Computed values

LDA gives an ultrathin sheet of Mo2SeTe3 a density of states within about 0.2 eV of the Fermi level of 0.286 states/eV per atom.